Relaxed structures from a DFT study of randomly placed Nb atoms on Al sites in NiAl (Pm-3m); 2.8 per 100 lattice sites, or 6% of the Al sites, begun with parallel moments

They can include metastable forms, forms that only their symmetry keeps from distorting, and reference structures, such as a clean host or a free molecule. Many lattices were held, and may come from another functional. Learned potentials proposed many of the starting structures, and made any amorphous part.

A periodic cell (100 Al, 6 Nb and 106 Ni atoms), relaxed in PBEsol with the lattice free:
212
Lattice="0.0002 -11.5156 5.7498 2.8836 -5.7523 -11.4887 14.4133 2.8767 2.8709" pbc="T T T"
Al 4.307 -7.186 -10.087
Ni 5.764 -8.66 -8.667
Ni 2.84 -8.645 -8.653
Ni 8.64 -5.756 -8.661
Ni 2.869 -5.721 -8.652
Ni 5.768 -5.708 -8.658
Ni 11.578 -5.782 -8.636
Al 4.295 -12.954 -7.198
Al 4.277 -10.126 -7.231
Al 7.217 -10.094 -7.234
Nb 4.326 -7.192 -7.212
Al 7.224 -7.207 -7.21
Al 10.111 -7.213 -7.212
Al 12.987 -7.205 -7.197
Al 4.31 -4.265 -7.189
Al 7.194 -4.296 -7.186
Nb 10.115 -4.298 -7.2
Al 13.008 -4.311 -7.189
Al 15.844 -4.302 -7.187
Ni 2.84 -11.531 -5.752
Ni 5.726 -11.525 -5.781
Ni 8.69 -11.501 -5.784
Ni 11.56 -11.502 -5.761
Ni 5.698 -8.757 -5.835
Ni 2.845 -8.666 -5.756
Ni 8.72 -8.673 -5.807
Ni 11.568 -8.644 -5.763
Ni 14.402 -8.64 -5.762
Ni 8.663 -5.772 -5.757
Ni 11.57 -5.778 -5.751
Ni 14.417 -5.773 -5.757
Ni 5.751 -5.698 -5.752
Ni 14.413 -2.868 -5.753
Ni 2.867 -14.374 -5.741
Ni 5.741 -14.36 -5.745
Ni 2.873 -5.738 -5.74
Ni 5.764 -2.852 -5.733
Ni 11.564 -2.858 -5.723
Ni 2.871 -2.84 -5.735
Ni 8.649 -2.843 -5.731
Al 4.315 -15.797 -4.31
Al 7.214 -15.788 -4.324
Al 4.307 -12.934 -4.307
Al 7.194 -12.93 -4.315
Al 10.106 -12.931 -4.311
Al 12.998 -12.917 -4.312
Al 4.282 -10.088 -4.3
Nb 7.213 -10.083 -4.291
Al 10.135 -10.071 -4.307
Al 12.981 -10.069 -4.312
Al 15.84 -10.076 -4.318
Al 4.287 -7.215 -4.288
Nb 7.165 -7.223 -4.301
Al 10.115 -7.21 -4.313
Al 12.982 -7.212 -4.307
Al 15.838 -7.211 -4.319
Nb 1.421 -4.3 -4.274
Al 4.334 -4.306 -4.283
Al 7.214 -4.305 -4.286
Al 10.101 -4.332 -4.287
Al 12.978 -4.335 -4.314
Al 15.831 -4.315 -4.316
Al 10.117 -1.449 -4.302
Al 12.994 -1.429 -4.299
Al 15.849 -1.424 -4.327
Ni 2.869 -14.359 -2.878
Ni 5.757 -14.354 -2.874
Ni 14.425 -14.37 -2.872
Ni 17.28 -14.357 -2.869
Ni 8.638 -14.346 -2.873
Ni 11.579 -14.347 -2.888
Ni 2.861 -11.523 -2.85
Ni 11.559 -11.502 -2.861
Ni 14.416 -11.496 -2.866
Ni 11.566 -8.64 -2.851
Ni 14.412 -8.643 -2.872
Ni 11.557 -5.774 -2.863
Ni 14.411 -5.777 -2.874
Ni 8.669 -2.885 -2.86
Ni 11.545 -2.887 -2.87
Ni 14.392 -2.893 -2.877
Ni 5.729 -11.521 -2.824
Ni 8.69 -11.505 -2.826
Ni 2.857 -8.664 -2.835
Ni 5.686 -8.659 -2.764
Ni 8.717 -8.633 -2.802
Ni 2.868 -5.767 -2.812
Ni 5.735 -5.761 -2.816
Ni 8.669 -5.778 -2.839
Ni 2.882 -2.85 -2.818
Ni 5.759 -2.875 -2.836
Al 4.306 -12.951 -1.417
Al 7.205 -12.935 -1.417
Al 10.121 -12.928 -1.418
Al 12.99 -12.939 -1.427
Al 15.841 -12.928 -1.433
Al 1.427 -10.084 -1.419
Al 4.295 -10.101 -1.39
Al 7.214 -10.078 -1.384
Al 10.119 -10.084 -1.408
Al 12.98 -10.072 -1.43
Al 15.845 -10.065 -1.43
Al 1.429 -7.211 -1.419
Al 4.3 -7.202 -1.395
Al 7.206 -7.207 -1.395
Al 10.122 -7.188 -1.415
Al 12.99 -7.199 -1.433
Al 15.845 -7.206 -1.424
Al 1.423 -4.315 -1.389
Al 4.31 -4.312 -1.407
Al 7.216 -4.323 -1.431
Al 10.111 -4.324 -1.434
Al 12.979 -4.333 -1.435
Al 15.852 -4.35 -1.427
Al 7.222 -1.467 -1.428
Al 10.116 -1.451 -1.435
Al 1.424 -1.42 -1.417
Al 4.315 -1.424 -1.413
Al 12.949 -1.439 -1.428
Ni 2.863 -11.505 0.024
Ni 5.749 -11.532 0.028
Ni 8.67 -11.522 0.032
Ni 11.558 -11.504 0.02
Ni 14.409 -11.489 0.001
Ni 2.864 -8.649 0.022
Ni 5.746 -8.644 0.032
Ni 8.682 -8.635 0.023
Ni 11.553 -8.634 0.001
Ni 14.408 -8.632 0.006
Ni 2.869 -5.777 0.021
Ni 5.759 -5.75 0.012
Ni 8.664 -5.758 0.007
Ni 11.554 -5.769 0.004
Ni 14.411 -5.776 0.016
Ni 2.874 -2.875 0.01
Ni 5.767 -2.886 0.009
Ni 8.669 -2.898 0.001
Ni 11.542 -2.902 0.004
Ni 14.395 -2.911 0.027
Ni 2.865 0.023 0.006
Ni 5.747 -0.022 0.006
Ni 8.692 -0.025 0.001
Ni 11.541 0.004 0.011
Ni 14.375 0.031 0.037
Al 7.212 -10.08 1.421
Al 10.11 -10.073 1.444
Al 12.976 -10.058 1.442
Al 1.418 -7.209 1.437
Al 4.315 -7.197 1.433
Al 7.22 -7.204 1.426
Al 10.114 -7.191 1.43
Al 12.976 -7.199 1.442
Al 1.418 -4.331 1.426
Al 4.32 -4.333 1.424
Al 7.22 -4.327 1.418
Al 10.108 -4.331 1.423
Al 12.968 -4.341 1.446
Al 10.121 -1.462 1.421
Al 12.973 -1.452 1.437
Al 4.304 -1.449 1.433
Al 7.224 -1.441 1.421
Al 10.1 1.447 1.432
Al 4.303 -12.958 1.457
Al 7.204 -12.955 1.466
Al 1.423 -12.916 1.466
Al 1.426 -10.078 1.454
Al 4.309 -10.081 1.458
Al 15.842 -10.065 1.45
Al 12.962 1.459 1.452
Ni 5.752 -8.622 2.849
Ni 2.87 -5.789 2.835
Ni 5.783 -5.763 2.83
Ni 8.669 -5.752 2.84
Ni 5.786 -2.892 2.823
Ni 8.675 -2.894 2.837
Ni 2.868 -11.498 2.895
Ni 5.742 -11.537 2.877
Ni 8.69 -11.537 2.867
Ni 11.55 -11.506 2.869
Ni 14.397 -11.489 2.873
Ni 2.86 -8.627 2.865
Ni 8.686 -8.624 2.856
Ni 11.549 -8.627 2.867
Ni 14.401 -8.622 2.883
Ni 11.534 -5.763 2.864
Ni 14.409 -5.769 2.88
Ni 11.531 -2.894 2.859
Ni 14.395 -2.906 2.88
Ni 11.541 -0.009 2.86
Ni 14.384 0.001 2.875
Al 1.433 -10.06 4.315
Al 4.297 -10.057 4.316
Nb 7.218 -10.083 4.302
Al 10.13 -10.073 4.312
Al 12.97 -10.061 4.321
Al 4.316 -7.188 4.29
Al 7.233 -7.175 4.281
Al 10.109 -7.192 4.299
Al 12.967 -7.195 4.314
Al 7.24 -4.329 4.269
Al 10.098 -4.329 4.293
Al 12.957 -4.336 4.3
Al 12.956 -1.458 4.289
Ni 5.759 -8.587 5.729
Ni 8.685 -8.601 5.743
Ni 11.534 -5.756 5.742
Ni 14.396 -5.761 5.747
Ni 14.37 -2.908 5.717
Ni 11.542 -8.627 5.762
Ni 14.396 -8.612 5.77
Al 7.22 -10.061 7.171
Al 12.966 -7.18 7.187

A periodic cell (100 Al, 6 Nb and 106 Ni atoms), relaxed in PBEsol with the lattice free:
212
Lattice="-2.877 5.7454 -11.4935 2.8813 -11.4867 -5.7457 -14.4249 -2.8796 0.0065" pbc="T T T"
Al -12.95 -7.181 -15.809
Al -10.103 -7.189 -15.807
Al -7.214 -7.187 -15.831
Al -4.322 -7.204 -15.804
Al -7.213 -4.303 -15.807
Al -4.336 -4.294 -15.819
Nb -1.424 -4.3 -15.812
Ni -11.546 -8.632 -14.377
Ni -8.667 -8.632 -14.398
Ni -2.886 -5.76 -14.389
Ni 0.038 -5.766 -14.373
Ni -14.389 -5.711 -14.367
Ni -11.529 -5.735 -14.38
Ni -8.669 -5.748 -14.391
Ni -5.762 -5.734 -14.399
Ni -14.402 -2.86 -14.363
Ni -11.523 -2.869 -14.377
Ni -8.661 -2.856 -14.387
Ni -5.772 -2.841 -14.391
Ni -2.884 -2.828 -14.374
Al -4.306 -7.208 -12.951
Al -1.437 -7.197 -12.964
Al -7.222 -4.272 -12.961
Al -4.323 -4.273 -12.973
Al -12.97 -10.072 -12.915
Al -10.103 -10.036 -12.922
Al -12.958 -7.174 -12.947
Al -10.111 -7.19 -12.933
Nb -7.201 -7.195 -12.922
Al -12.958 -4.299 -12.937
Al -10.091 -4.313 -12.948
Al -1.416 -4.286 -12.938
Al -15.852 -1.454 -12.934
Al -12.97 -1.447 -12.932
Al -10.093 -1.437 -12.943
Al -7.216 -1.433 -12.946
Al -4.332 -1.415 -12.946
Al -1.423 -1.421 -12.949
Al -7.205 1.42 -12.929
Al -4.316 1.426 -12.93
Ni -5.781 -8.725 -11.485
Ni -2.863 -8.696 -11.522
Ni -11.55 -8.603 -11.48
Ni -8.673 -8.636 -11.453
Ni 0.008 -8.649 -11.508
Ni -14.392 -5.731 -11.507
Ni -11.54 -5.744 -11.497
Ni -8.67 -5.726 -11.487
Ni -2.881 -5.679 -11.544
Ni 0.025 -5.714 -11.522
Ni -5.751 -5.648 -11.521
Ni -14.416 -2.889 -11.509
Ni -11.527 -2.888 -11.516
Ni -8.672 -2.872 -11.518
Ni -5.764 -2.852 -11.527
Ni -2.868 -2.834 -11.525
Ni -14.42 -0.023 -11.508
Ni -11.537 -0.012 -11.516
Ni -8.662 -0.009 -11.52
Ni -5.759 -0.013 -11.519
Ni -2.868 -0.009 -11.513
Ni -17.28 2.832 -11.503
Ni -5.761 2.843 -11.499
Ni -2.864 2.834 -11.503
Ni -14.417 2.855 -11.502
Ni -11.552 2.862 -11.51
Ni -8.649 2.852 -11.5
Al -12.979 -7.171 -10.052
Nb -4.364 -7.185 -10.061
Nb -1.433 -7.171 -10.06
Al -12.977 -4.316 -10.064
Al -10.102 -4.32 -10.072
Al -7.215 -4.291 -10.065
Al -4.305 -4.264 -10.067
Al -1.433 -4.268 -10.069
Al -15.852 -1.465 -10.065
Al -12.982 -1.455 -10.09
Al -10.103 -1.445 -10.076
Al -7.212 -1.442 -10.098
Al -4.314 -1.437 -10.076
Al -1.433 -1.449 -10.077
Al -15.864 1.415 -10.071
Al -12.99 1.422 -10.077
Al -10.104 1.431 -10.094
Al -7.198 1.407 -10.087
Al -4.302 1.419 -10.078
Al -4.309 4.261 -10.06
Al -7.232 -10.052 -10.001
Al -4.317 -10.097 -10.016
Al -12.976 -10.043 -10.03
Al -10.122 -10.046 -10.017
Al -10.094 -7.176 -10.049
Al -7.228 -7.168 -10.027
Ni -11.546 0 -8.668
Ni -8.663 -0.006 -8.668
Ni -5.742 -0.007 -8.65
Ni -8.651 2.828 -8.664
Ni -5.751 2.828 -8.651
Ni -11.545 -11.48 -8.586
Ni -8.67 -11.489 -8.576
Ni -5.797 -11.496 -8.572
Ni -2.892 -8.656 -8.554
Ni -11.54 -8.586 -8.6
Ni -8.668 -8.605 -8.584
Ni -5.789 -8.64 -8.566
Ni 0.005 -8.626 -8.579
Ni -14.413 -5.743 -8.614
Ni -11.536 -5.744 -8.616
Ni -8.67 -5.725 -8.606
Ni -5.775 -5.702 -8.587
Ni -2.9 -5.678 -8.571
Ni 0.016 -5.693 -8.596
Ni -14.426 -2.909 -8.638
Ni -11.532 -2.903 -8.649
Ni -8.676 -2.885 -8.646
Ni -5.755 -2.86 -8.635
Ni -2.873 -2.847 -8.616
Ni -14.435 -0.002 -8.641
Ni -2.866 -0.021 -8.638
Ni -2.856 2.835 -8.633
Al -10.105 -12.933 -7.168
Al -1.433 -10.062 -7.151
Al 1.453 -10.062 -7.187
Al -12.982 -10.028 -7.171
Al -10.096 -10.031 -7.175
Al -7.231 -10.048 -7.152
Al -12.97 -7.158 -7.157
Al -10.093 -7.162 -7.17
Al -7.216 -7.157 -7.17
Al -4.337 -7.163 -7.151
Al -1.457 -7.149 -7.16
Al -12.981 -4.337 -7.165
Al -10.102 -4.301 -7.166
Al -7.228 -4.307 -7.16
Al -4.339 -4.274 -7.158
Al -1.432 -4.277 -7.17
Nb -12.979 -1.447 -7.175
Al -10.108 -1.441 -7.173
Nb -7.217 -1.437 -7.171
Al -4.297 -1.436 -7.175
Al -1.432 -1.44 -7.177
Al -10.121 1.38 -7.195
Al -7.214 1.418 -7.203
Al -4.297 1.401 -7.2
Al -1.441 1.408 -7.183
Al -4.339 -10.07 -7.147
Ni -11.517 -11.454 -5.759
Ni -0.01 -11.53 -5.752
Ni -8.655 -11.485 -5.748
Ni -5.785 -11.49 -5.747
Ni -2.89 -11.503 -5.748
Ni -11.525 -8.593 -5.739
Ni -8.651 -8.6 -5.737
Ni -5.782 -8.609 -5.731
Ni -2.899 -8.605 -5.728
Ni -0.008 -8.576 -5.75
Ni -11.532 -5.748 -5.718
Ni -8.665 -5.738 -5.725
Ni -5.775 -5.72 -5.72
Ni -2.892 -5.708 -5.722
Ni -0.001 -5.71 -5.742
Ni -14.435 -2.909 -5.701
Ni -11.54 -2.907 -5.698
Ni -8.676 -2.881 -5.685
Ni -5.758 -2.873 -5.697
Ni -2.876 -2.87 -5.727
Ni -0.007 -2.874 -5.725
Ni -14.43 0.002 -5.706
Ni -11.559 0.01 -5.682
Ni -8.682 -0.009 -5.689
Ni -5.735 -0.019 -5.716
Ni -2.862 -0.023 -5.723
Al -10.089 -10.038 -4.313
Al -7.219 -10.047 -4.317
Al -12.978 -7.181 -4.3
Al -10.093 -7.177 -4.298
Al -7.215 -7.166 -4.311
Al -4.336 -7.166 -4.311
Al -1.449 -7.157 -4.318
Al 1.45 -7.132 -4.317
Al -12.982 -4.328 -4.282
Al -10.1 -4.327 -4.27
Al -7.221 -4.303 -4.284
Al -4.324 -4.304 -4.286
Al -1.44 -4.303 -4.297
Al -12.995 -1.451 -4.254
Al -1.446 -1.45 -4.282
Al -10.115 -1.445 -4.272
Al -7.213 -1.438 -4.252
Al -4.317 -1.445 -4.282
Al -4.304 1.404 -4.276
Al -1.439 1.429 -4.281
Ni -11.538 -5.762 -2.861
Ni -8.656 -5.752 -2.863
Ni -5.78 -5.733 -2.872
Ni -2.891 -5.731 -2.881
Ni -0.004 -5.728 -2.879
Ni -2.877 -2.884 -2.852
Ni 0.002 -2.885 -2.862
Ni -14.424 -2.909 -2.841
Ni -11.543 -2.891 -2.839
Ni -8.665 -2.876 -2.838
Ni -5.763 -2.882 -2.844
Ni -5.754 -0.024 -2.825
Ni -2.877 -0.03 -2.839
Al -12.976 -4.34 -1.433
Al -10.102 -4.329 -1.432
Al -7.22 -4.311 -1.437
Al -4.333 -1.465 -1.424
Al -1.435 -1.465 -1.421
Al -10.108 -1.446 -1.419
Al -7.218 -1.448 -1.421

A periodic cell (100 Al, 6 Nb and 106 Ni atoms), relaxed in PBEsol with the lattice free:
212
Lattice="0.0001 -5.7392 11.5048 -8.6198 8.611 5.7534 -11.4899 -8.6083 -2.876" pbc="T T T"
Al -12.938 -7.173 -1.42
Al -10.077 -7.182 -1.416
Ni -11.497 -8.609 0.009
Ni -14.377 -5.73 0.009
Ni -11.52 -5.744 0.027
Ni -8.634 -5.749 0.028
Ni -8.629 -2.858 0.033
Ni -5.707 -2.854 0.032
Ni -0.023 -0.011 0.025
Al -12.947 -7.17 1.442
Al -10.056 -7.174 1.432
Al -15.825 -4.288 1.438
Al -12.951 -4.3 1.441
Al -10.057 -4.297 1.437
Al -7.164 -4.306 1.449
Al -4.284 -4.308 1.436
Al -12.934 -1.432 1.442
Al -7.171 -1.431 1.439
Al -10.055 -1.425 1.453
Al -4.291 -1.424 1.455
Al -1.436 -1.436 1.458
Al -4.315 1.443 1.456
Ni -11.48 -8.593 2.84
Ni -8.611 -8.616 2.842
Ni -11.487 -5.723 2.844
Ni -5.725 -5.752 2.857
Ni -14.402 -5.716 2.855
Ni -8.614 -5.739 2.853
Ni -17.264 -2.869 2.886
Ni -14.378 -2.87 2.879
Ni -11.501 -2.875 2.857
Ni -8.603 -2.868 2.86
Ni -5.727 -2.864 2.869
Ni -2.873 -2.883 2.867
Ni -17.273 -0.016 2.907
Ni -14.342 -0.027 2.899
Ni -11.476 -0.01 2.874
Ni -8.605 0.003 2.868
Ni -5.749 0.005 2.873
Ni -2.884 0.009 2.875
Ni -8.621 2.881 2.874
Ni -5.76 2.886 2.877
Al -10.049 -10.055 4.277
Nb -12.951 -10.036 4.304
Al -10.049 -7.163 4.285
Al -7.172 -7.181 4.275
Al -12.951 -7.144 4.274
Al -15.828 -4.29 4.296
Al -12.945 -4.31 4.289
Al -10.045 -4.292 4.277
Al -7.162 -4.313 4.277
Al -4.302 -4.316 4.285
Al -18.693 -1.443 4.332
Al -15.816 -1.433 4.316
Al -12.919 -1.45 4.317
Al -10.04 -1.437 4.284
Al -7.172 -1.44 4.302
Al -4.311 -1.437 4.305
Al -1.449 -1.437 4.289
Al -15.799 1.419 4.343
Al -12.907 1.437 4.313
Al -10.038 1.434 4.309
Al -7.178 1.453 4.298
Al -4.332 1.456 4.297
Al -12.867 4.312 4.342
Al -10.044 4.312 4.324
Al -7.192 4.317 4.313
Ni -11.503 -11.501 5.75
Ni -14.448 -8.606 5.747
Ni -11.45 -8.593 5.715
Ni -8.629 -8.612 5.707
Ni -14.405 -5.7 5.73
Ni -11.489 -5.714 5.702
Ni -8.598 -5.727 5.7
Ni -5.733 -5.734 5.716
Ni -14.385 -2.871 5.732
Ni -11.49 -2.885 5.711
Ni -8.591 -2.888 5.716
Ni -5.739 -2.888 5.719
Ni -2.893 -2.899 5.724
Ni -11.493 0.004 5.727
Ni -8.584 0.009 5.725
Ni -5.752 0.014 5.717
Ni -2.918 0.023 5.716
Ni -8.609 2.876 5.746
Ni -5.769 2.883 5.749
Ni -17.244 -2.871 5.76
Ni -17.251 -0.017 5.768
Ni -14.358 -0.018 5.752
Ni -14.327 2.853 5.782
Ni -11.461 2.862 5.762
Ni -8.623 5.748 5.757
Ni -11.462 5.755 5.772
Al -12.941 -10.06 7.213
Al -10.079 -10.041 7.187
Al -15.837 -7.16 7.203
Nb -12.939 -7.167 7.173
Nb -7.173 -7.18 7.198
Al -4.271 -7.16 7.178
Al -10.055 -7.148 7.187
Al -15.81 -4.299 7.191
Al -12.932 -4.28 7.18
Al -10.047 -4.332 7.185
Al -7.168 -4.291 7.19
Al -4.304 -4.313 7.183
Al -1.445 -4.334 7.185
Al -18.682 -1.443 7.184
Al -15.793 -1.439 7.182
Al -12.937 -1.449 7.181
Nb -10.04 -1.445 7.187
Al -7.146 -1.447 7.184
Al -4.354 -1.449 7.174
Al -15.792 1.427 7.18
Al -12.908 1.417 7.191
Al -10.033 1.447 7.187
Al -7.178 1.434 7.187
Al -4.336 1.443 7.178
Al -10.042 4.303 7.192
Al -7.194 4.309 7.189
Ni -5.651 -8.604 8.641
Ni -17.255 -5.733 8.631
Ni -14.384 -5.718 8.636
Ni -17.237 -2.873 8.607
Ni -14.37 -2.863 8.629
Ni -2.897 -2.898 8.645
Ni -14.36 -0.007 8.613
Ni -11.49 0.017 8.637
Ni -8.581 0.009 8.643
Ni -5.756 0 8.639
Ni -11.476 2.866 8.623
Ni -8.606 2.873 8.628
Ni -5.761 2.887 8.621
Ni -8.618 5.731 8.629
Ni -11.514 -11.488 8.657
Ni -8.707 -11.484 8.654
Ni -14.388 -8.621 8.657
Ni -11.505 -8.609 8.668
Ni -8.688 -8.605 8.662
Ni -11.498 -5.718 8.668
Ni -8.613 -5.721 8.672
Ni -5.711 -5.719 8.652
Ni -2.865 -5.739 8.651
Ni -11.495 -2.889 8.654
Ni -8.595 -2.887 8.658
Ni -5.734 -2.885 8.656
Al -12.903 -1.432 10.045
Al -12.939 -10.042 10.085
Al -10.097 -10.048 10.111
Nb -7.168 -10.046 10.064
Al -15.813 -7.167 10.075
Al -12.936 -7.176 10.092
Al -10.063 -7.163 10.094
Al -7.165 -7.156 10.102
Al -4.287 -7.165 10.089
Al -18.686 -4.308 10.061
Al -15.815 -4.294 10.062
Al -12.934 -4.309 10.084
Al -10.045 -4.291 10.097
Al -7.163 -4.312 10.097
Al -4.301 -4.306 10.105
Al -1.442 -4.305 10.082
Al -15.805 -1.436 10.054
Al -10.037 -1.431 10.09
Al -7.176 -1.436 10.076
Al -4.321 -1.44 10.083
Al -12.921 1.44 10.06
Al -10.038 1.432 10.062
Al -7.17 1.441 10.075
Al -10.052 4.3 10.055
Al -7.182 4.296 10.059
Ni -14.378 -8.611 11.515
Ni -11.508 -8.602 11.54
Ni -17.262 -5.749 11.498
Ni -14.364 -5.745 11.511
Ni -11.479 -5.736 11.523
Ni -8.617 -5.725 11.537
Ni -5.728 -5.726 11.541
Ni -2.864 -5.737 11.532
Ni -17.262 -2.868 11.483
Ni -14.334 -2.852 11.487
Ni -11.477 -2.861 11.508
Ni -8.604 -2.866 11.525
Ni -5.748 -2.865 11.527
Ni -2.884 -2.878 11.538
Ni -14.336 -0.01 11.465
Ni -11.47 0.009 11.496
Ni -8.608 0.007 11.516
Ni -5.758 -0.007 11.527
Ni -11.477 2.864 11.478
Ni -8.617 2.861 11.495
Ni -8.619 5.722 11.479
Al -12.892 -4.31 12.943
Al -15.802 -1.429 12.931
Al -12.892 -1.422 12.937
Al -10.043 -1.423 12.942
Al -10.056 1.442 12.941
Al -7.198 1.435 12.942
Al -15.816 -7.188 12.952
Al -18.713 -4.32 12.951
Nb -15.803 -4.293 12.969
Al -10.049 -4.298 12.951
Al -7.178 -4.297 12.954
Al -7.19 -1.428 12.953
Al -4.323 -1.437 12.963
Ni -14.265 -2.862 14.389
Ni -11.45 -2.86 14.38
Ni -11.46 0.016 14.388
Ni -8.626 0.012 14.387
Ni -5.765 0.003 14.377
Ni -8.635 2.86 14.386
Al -10.052 1.443 15.83
Al -7.195 1.437 15.826
